{"formula": "Ca and Si co-doped wurtzite Al0.67Sc0.33N (2.08% and 2.08% of cation sites, respectively)", "case": "stress-free, one quasi-random Al30Sc16SiCaN48 cell, uniform polarization reversal through the layered hexagonal structure", "xc": "r²SCAN", "remark": "the same calculation in r2SCAN+rVV10 missed its lab check; real films switch at far lower fields", "intrinsic coercive field from the maximum slope of the switching path, forward [MV/cm]": 14.3, "homogeneous-switching coercive field from the path's steepest slope, backward [MV/cm]": 14.1}
{"formula": "ZrO2 (polar orthorhombic, No. 29) doped with La on 3.12% of cation sites and H on 1.56% of anion sites", "case": "stress-free, one quasi-random Zr31LaO63H cell, uniform polarization reversal through the tetragonal structure", "xc": "r²SCAN", "remark": "the same calculation in r2SCAN+rVV10 missed its lab check; real films switch at far lower fields", "intrinsic coercive field from the maximum slope of the switching path, forward [MV/cm]": 9.7, "homogeneous-switching coercive field from the path's steepest slope, backward [MV/cm]": 8.7}
{"formula": "Zn and Hf co-doped wurtzite AlN (8.33% and 8.33% of cation sites, respectively)", "case": "(0001) film at -3% biaxial strain, one quasi-random Al40Zn4Hf4N48 cell, uniform polarization reversal through the layered hexagonal structure", "xc": "GGA-PBEsol", "remark": "the same calculation in r2SCAN+rVV10 missed its lab check; real films switch at far lower fields", "intrinsic coercive field from the maximum slope of the switching path, forward [MV/cm]": 44.2, "homogeneous-switching coercive field from the path's steepest slope, backward [MV/cm]": 43.5}
{"formula": "La,Ta-codoped polar orthorhombic HfO2 (Pca2₁) with 6.25% La and 6.25% Ta on the cation sites", "case": "(001) film at +2% biaxial strain, one quasi-random Hf28La2Ta2O64 cell, uniform polarization reversal with the polar and spacer layers swapping roles", "xc": "r²SCAN", "remark": "the same calculation in r2SCAN+rVV10 missed its lab check; real films switch at far lower fields", "intrinsic coercive field from the maximum slope of the switching path, forward [MV/cm]": 23.5, "homogeneous-switching coercive field from the path's steepest slope, backward [MV/cm]": 22.5}
{"formula": "Mg,Ta-codoped polar orthorhombic Hf0.5Zr0.5O2 (Pca2₁) with 3.12% Mg and 6.25% Ta on the cation sites", "case": "stress-free, one quasi-random Zr15Hf14Ta2MgO64 cell, uniform polarization reversal with oxygen crossing the cation planes, through Pbcm", "xc": "r²SCAN", "remark": "the same calculation in r2SCAN+rVV10 missed its lab check; real films switch at far lower fields", "intrinsic coercive field from the maximum slope of the switching path, forward [MV/cm]": 16.2, "homogeneous-switching coercive field from the path's steepest slope, backward [MV/cm]": 16.4}
{"formula": "neodymium-doped HfO2 in the polar Pca2_1 phase, Nd on 6.25% of cation sites with compensating V_O on 1.56% of O sites", "case": "(111) film at -2% biaxial strain, one quasi-random Hf30Nd2O63 cell, uniform polarization reversal with the polar and spacer layers swapping roles", "xc": "r2SCAN+rVV10", "remark": "this method missed its lab check; real films switch at far lower fields", "intrinsic coercive field from the maximum slope of the switching path, forward [MV/cm]": 8.8, "homogeneous-switching coercive field from the path's steepest slope, backward [MV/cm]": 9.7}
{"formula": "Mg and Sn co-doped wurtzite AlN (25% and 25% of cation sites, respectively)", "case": "stress-free, one quasi-random Al24Mg12Sn12N48 cell, uniform polarization reversal through the layered hexagonal structure", "xc": "r2SCAN+rVV10", "remark": "this method missed its lab check; real films switch at far lower fields", "intrinsic coercive field from the maximum slope of the switching path, forward [MV/cm]": 24.2, "homogeneous-switching coercive field from the path's steepest slope, backward [MV/cm]": 23.3}
{"formula": "ZrO2, polar orthorhombic phase (Pca21)", "case": "(101) film at +2% biaxial strain, uniform polarization reversal with the polar and spacer layers swapping roles", "xc": "r2SCAN+rVV10", "remark": "this method missed its lab check; real films switch at far lower fields", "intrinsic coercive field from the maximum slope of the switching path, forward [MV/cm]": 7.4, "homogeneous-switching coercive field from the path's steepest slope, backward [MV/cm]": 7.4}